- Ti3Si3S2O2 (space group C2): PBE mass density 3.659 g/cc, ⟨dNN⟩ 2.037 Å, lattice parameter along the a axis 9.503 Å, b-axis lattice constant 6.395 Å, c-axis lattice parameter 5.397 Å, β (conventional cell) 116.3 deg
- SrLu2SnO6 (space group R32): PBE mass density 7.418 g/cc, ⟨dNN⟩ 2.091 Å, lattice parameter along the a axis 5.845 Å, c-axis lattice parameter 14.81 Å, Lu-site bond length averaged over the 6 nearest neighbours 2.222 Å
- MoSeO6 (space group Pmn21): rev-vdW-DF2 mass density 3.901 g/cc, ⟨dNN⟩ 1.729 Å, lattice parameter along the a axis 3.307 Å, b-axis lattice constant 17.44 Å, c-axis lattice parameter 3.999 Å, Se-site bond length averaged over the 5 nearest neighbours 2.090 Å
- Sr3In3Si2TaO14 (space group P321): PBEsol mass density 5.387 g/cc, ⟨dNN⟩ 1.906 Å, lattice parameter along the a axis 8.470 Å, c-axis lattice parameter 5.301 Å, In-site bond length averaged over the 4 nearest neighbours 2.057 Å
- HfTiMoN3 (space group P3m1): PBE mass density 9.602 g/cc, ⟨dNN⟩ 2.172 Å, lattice parameter along the a axis 3.108 Å, c-axis lattice parameter 7.533 Å, Mo-site bond length averaged over the 6 nearest neighbours 2.202 Å
- LiBiS2 (space group R-3m): PBEsol mass density 5.598 g/cc, ⟨dNN⟩ 2.722 Å, lattice parameter along the a axis 3.925 Å, c-axis lattice parameter 18.68 Å, Bi-site bond length averaged over the 6 nearest neighbours 2.808 Å
- Ga3PAs2 (space group Cm): PBEsol mass density 4.958 g/cc, ⟨dNN⟩ 2.393 Å, lattice parameter along the a axis 6.838 Å, b-axis lattice constant 11.85 Å, c-axis lattice parameter 6.840 Å, β (conventional cell) 109.4 deg
- Sr2AsNbTe6 (space group P-3m1): PBEsol mass density 6.015 g/cc, ⟨dNN⟩ 2.976 Å, lattice parameter along the a axis 7.419 Å, c-axis lattice parameter 6.422 Å, As-site bond length averaged over the 6 nearest neighbours 2.799 Å
- SrAg4AsBi (space group R3m): PBEsol mass density 8.692 g/cc, ⟨dNN⟩ 2.823 Å, lattice parameter along the a axis 4.634 Å, c-axis lattice parameter 24.75 Å, As-site bond length averaged over the 10 nearest neighbours 2.977 Å
- anatase (titanium dioxide): LDA mass density 3.991 g/cc, ⟨dNN⟩ 1.915 Å, lattice parameter along the a axis 3.747 Å, c-axis lattice parameter 9.467 Å, Ti-site bond length averaged over the 6 nearest neighbours 1.933 Å [measured: density 3.9 g/cm³ (anatase, specific gravity), a = 3.785, c = 9.514 Å (anatase)]
- SnTaTe4 (space group P-6m2): rev-vdW-DF2 mass density 7.675 g/cc, ⟨dNN⟩ 2.949 Å, lattice parameter along the a axis 3.695 Å, c-axis lattice parameter 14.82 Å, Ta-site bond length averaged over the 6 nearest neighbours 2.811 Å
- MoSnS3Se (space group Pm): r2SCAN+rVV10 mass density 4.912 g/cc, ⟨dNN⟩ 2.467 Å, lattice parameter along the a axis 6.502 Å, b-axis lattice constant 3.395 Å, c-axis lattice parameter 6.541 Å, β (conventional cell) 114.1 deg
- HfZr3O8 (space group C2/m): PBEsol mass density 6.366 g/cc, ⟨dNN⟩ 2.090 Å, lattice parameter along the a axis 9.682 Å, b-axis lattice constant 6.458 Å, c-axis lattice parameter 4.841 Å, β (conventional cell) 90.07 deg
- GeSiO4 (space group P63mc): PBEsol mass density 2.412 g/cc, ⟨dNN⟩ 1.628 Å
- lithium metatitanate (Li2TiO3) (space group C2/m), C2/m site ordering, fraction of unlike pairs = 50%: PBE mass density 3.363 g/cc, ⟨dNN⟩ 2.009 Å [measured: Li2TiO3 (C2/c): density 3.42 g/cm³]
- AlBAs2 (space group R3m): r2SCAN mass density 4.257 g/cc, ⟨dNN⟩ 2.185 Å, lattice parameter along the a axis 3.695 Å, c-axis lattice parameter 18.57 Å, average distance from the As site to the atoms in its nearest-neighbour shell 2.247 Å
- rock-salt silver fluoride (space group Fm-3m): PBEsol mass density 7.252 g/cc, ⟨dNN⟩ 2.440 Å, lattice parameter along the a axis 4.880 Å, Ag-site bond length averaged over the 6 nearest neighbours 2.440 Å [measured: density 7.076 g/cm³ (rock salt (B1)), a = 4.92 Å (cF8)]
- Eu2SrP2O8 (space group R-3m): PBEsol mass density 5.952 g/cc, ⟨dNN⟩ 1.761 Å, lattice parameter along the a axis 5.353 Å, c-axis lattice parameter 19.61 Å, Eu-site bond length averaged over the 10 nearest neighbours 2.667 Å
- Hf3ZrO8 (space group I-42m): PBE mass density 9.238 g/cc, ⟨dNN⟩ 2.064 Å
- CdSiN2 (space group P-6m2): PBE+D3(BJ) mass density 4.896 g/cc, ⟨dNN⟩ 1.947 Å, lattice parameter along the a axis 3.373 Å, c-axis lattice parameter 5.803 Å, Cd-site bond length averaged over the 3 nearest neighbours 1.947 Å
- Hf2NbO6 (space group P-3m1): PBEsol mass density 9.586 g/cc, ⟨dNN⟩ 2.162 Å, lattice parameter along the a axis 3.536 Å, c-axis lattice parameter 8.731 Å, Nb-site bond length averaged over the 8 nearest neighbours 2.156 Å
- PtFeCo3Ni3 (space group P4mm): PBE mass density 10.70 g/cc, ⟨dNN⟩ 2.516 Å, lattice parameter along the a axis 3.598 Å, c-axis lattice parameter 7.239 Å, Pt-site bond length averaged over the 12 nearest neighbours 2.577 Å
- Sn2Pb3CGe4 (space group Imm2): r2SCAN mass density 6.968 g/cc, ⟨dNN⟩ 2.586 Å, lattice parameter along the a axis 4.210 Å, b-axis lattice constant 4.305 Å, c-axis lattice parameter 30.55 Å, average distance from the Pb site to the atoms in its nearest-neighbour shell 2.654 Å
- MgCu2 (space group P6/mmm): r2SCAN mass density 5.926 g/cc, ⟨dNN⟩ 2.543 Å, lattice parameter along the a axis 4.189 Å, c-axis lattice parameter 2.791 Å, Mg-site bond length averaged over the 12 nearest neighbours 2.792 Å [measured: MgCu2 (Fd-3m): density 5.76 g/cm³ (single crystal, 298 K)]